With SevenNet-l3i5 (machine-learned potential), we obtain for the (10-10) surface of hexagonal CaZnGe (No. 189) (17.9 Å film) a surface energy of 0.77 J/m².

Calculations on the (010) surface of orthorhombic PbCd3Se2Te2 (No. 38) (15.1 Å film) with LDA (remark: doubtful: it includes the strain energy of another functional's geometry) yield a surface energy of 0.23 J/m².

With HSE06, we obtain for the (100) surface of monoclinic ordered In0.4Ga0.2Al0.4As (No. 5) (4.6 Å film) an electron affinity of 4.92 eV.

Calculations on Cr substituting for Ga in rock-salt GaN (Fm-3m) (1 in 27) with PBEsol yield a net spin moment of the cell of 3 μB and a largest spin moment on one atom of 2.559 μB.

With r2SCAN+D3(BJ)-ATM, we obtain for the (010) surface of orthorhombic K2AuAgO4 (No. 38) (10.7 Å film) an ionization energy of 4.07 eV.

Calculations on tetragonal La2Ir4GeAs3 (No. 115) with HSE06 yield a density of states within about 0.4 eV of the Fermi level of 0.355 states/eV per atom.

Calculations on orthorhombic ordered SrCuSb0.5As0.5 (No. 74) with SevenNet-l3i5 (machine-learned potential) yield a volume of 24.6 Å³ per atom.

Calculations on Mg2AgGaSeS3 (Cm) with PBEsol yield a volume of 22.5 Å³ per atom.

Calculations on tetragonal CaCo4In6 (No. 121) with PBEsol yield a formation energy of -0.08 eV per atom.

Calculations on Au substituting for Ag (site 2 of 5) in orthorhombic Ag5CuSn2 (No. 42) (1 in 20) with PBEsol yield a density of states within about 0.4 eV of the Fermi level of 0.270 states/eV per atom.

Calculations on a neutral Al vacancy (12-fold site) in TiRhAl5 (P4/mmm) (28-atom cell) with PBEsol yield a density of states within about 0.4 eV of the Fermi level of 0.393 states/eV per atom.

Calculations on Cl substituting for S (site 4 of 4) in a sheet of Hf3TiS4Se4 (1 in 12) with HSE06 yield an ionization energy of 5.75 eV.

With MACE-MPA-0+D3(BJ) (machine-learned potential), we obtain for the (100) surface of CaAg2GeS4 (I222) (16.9 Å film) a surface energy of 0.44 J/m².

With r2SCAN, we obtain for TiRhAs (F-43m) a lattice constant a of 5.860 Å, a density of 7.449 g/cm³, a mean distance to the nearest neighbour of 2.538 Å and a shortest distance between two atoms of 2.538 Å.

Calculations on a sheet of YClBr2 (C2/m) (3 layers) with LDA yield an ionization energy of 7.73 eV.

With HSE06, we obtain for monoclinic MgAgInSe3 (No. 8) a shortest distance between two atoms of 2.538 Å.

With TM, we obtain for the (100) surface of tetragonal RuRh2Pt (No. 119) (7.6 Å film) a work function of 5.26 eV.

With optB88-vdW, we obtain for trigonal Zr3IrRh2Zn3 (No. 157) a density of states within about 0.4 eV of the Fermi level of 0.724 states/eV per atom.

With LDA, we obtain for a neutral vacancy on the Pb sublattice in orthorhombic Rb2CdPb (No. 63) (32-atom cell) a computed gap between filled and empty levels of 0.000 eV.

Calculations on Rh substituting for Mg in pyrite-type magnesium peroxide (1 in 8) with vdW-DF (remark: doubtful: it includes the strain energy of another functional's geometry) yield a substitution energy of 5.46 eV.

With PBEsol, we obtain for the (100) surface of orthorhombic Ag2HgSI2 (No. 36) (13.6 Å film) a surface energy of 0.16 J/m².

Calculations on Ge substituting for O in NaCl-type barium oxide (1 in 27) with r2SCAN+D3(BJ) yield a net spin moment of the cell of 2 μB and a largest spin moment on one atom of 1.028 μB.

Calculations on the (0001) surface of delta-phase Y4Zr3O12 (8.8 Å film) with PBEsol yield an electron affinity of 2.33 eV.

Calculations on Ir substituting for W in rhombohedral Ba3W2O9 (No. 167) (1 in 4) with PBEsol yield a computed widest gap near the Fermi level of 1.703 eV and a computed gap between filled and empty levels of 0.734 eV.